Computed values

ZnTa2O6 (zinc tantalum oxide) (Imm2, orthorhombic) was studied in r2SCAN, where its elastic constant C11 equals 406 GPa, its elastic constant C12 equals 48.9 GPa, its elastic constant C13 equals 177 GPa, its elastic constant C22 equals 418 GPa, its elastic constant C23 equals 82.5 GPa and its elastic constant C33 equals 296 GPa.
Cu5As2 (Ibam) was studied in r2SCAN, where its absorptive part ε2 of the interband dielectric function averaged from 800 to 2500 nm equals 21.
C8H5Mn2NO8 (P-1, triclinic) was studied in r2SCAN+rVV10, where its B0 equals 35 GPa.
the Au-In-Ga compound Au3InGa7 (R-3c, rhombohedral) was studied in r2SCAN, where its Drude plasma frequency equals 4.97 eV, its rms Fermi velocity ⟨v_F²⟩^(1/2) equals 6.90 ×10⁵ m/s, its product of electrical resistivity ρ and carrier mean free path λ equals 14.7 ×10⁻¹⁶ Ω m², its minimum plasma frequency equals 4.89 eV, its maximum plasma energy ħω_p equals 5.01 eV and its ρ0λ along the best axis equals 14.3 ×10⁻¹⁶ Ω m².
Within r2SCAN, Y3VB7 (yttrium vanadium boride) (Cmcm, orthorhombic) is found to have an Y 4d orbital occupancy per atom of 2.0, a band center ε_4d − EF of occupied Y states of -2.80 eV, a V 3d orbital occupancy per atom of 3.7, a band center ε_3d − EF of occupied V states of -1.97 eV, a B 2p orbital occupancy per atom of 2.5 and a band center ε_2p − EF of occupied B states of -3.39 eV.
Na2In2S3 (sodium indium sulfide) (C2/m, monoclinic) was studied in r2SCAN, where its shortest In–S bond length equals 2.51 Å and its shortest Na–S bond length equals 2.90 Å.
Cs2LiNbS4 (cesium lithium niobium sulfide) (P-1, triclinic) was studied in r2SCAN+rVV10, where its pressure derivative of the band gap equals -47.6 meV/GPa, its calculated V(dE_g/dV) equals 0.94 eV, its calculated direct-gap volume deformation potential aV equals 0.72 eV and its modulus of hydrostatic compression equals 19.7 GPa.
Ni3Au2Zn4 (C2/m) was studied in r2SCAN, where its reflectance at a wavelength of 450 nm equals 47 %, its reflectance at a wavelength of 550 nm equals 52 %, its reflectance at a wavelength of 633 nm equals 59 % and its reflectance at a wavelength of 650 nm equals 60 %.
CrAsO4 (I4_1md, tetragonal) was studied in r2SCAN+U, where its logarithmic volume derivative of the magnetic moment equals 0.19 and its modulus of hydrostatic compression equals 218 GPa.
the Zr-Ru-Ir-Zn compound ZrRuIrZn (Pmmm, orthorhombic) was studied in r2SCAN, where its shortest Ir–Zn bond length equals 2.71 Å and its shortest Zr–Ru bond length equals 2.71 Å.
the Ti-Ir-In compound Ti4IrIn (C2/m, monoclinic) was studied in r2SCAN, where its elastic constant C11 equals 227 GPa, its elastic constant C12 equals 118 GPa, its elastic constant C13 equals 97.8 GPa, its elastic constant C22 equals 216 GPa, its elastic constant C23 equals 116 GPa and its elastic constant C33 equals 213 GPa.
Within HSE06, Ba3PrRhO6 (barium praseodymium rhodium oxide) (R-3c, rhombohedral) (remark: 4f levels left out) is found to have a calculated lowest direct bandgap of 3.64 eV.
CaReO4 (calcium rhenium oxide) (Pbcn, orthorhombic) was studied in r2SCAN, where its Re spin moment magnitude (with SOC) equals 0.38 Bohr magnetons and its total spin moment (SOC included) equals 0.97 μB per formula unit.
CaSbF6 (R-3, rhombohedral) was studied in r2SCAN, where its ΔEf equals -3.01 eV per atom.
Sn2AsSe (R-3m, rhombohedral) was studied in r2SCAN+rVV10, where its shortest Sn–As bond length equals 2.86 Å and its shortest Sn–Se bond length equals 2.97 Å.
Within r2SCAN, Cu8Zn3 (C2/m) is found to have a hyperbolic window width of 0.00 eV and an absorptive part ε2 of the interband dielectric function averaged from 800 to 2500 nm of 7.9.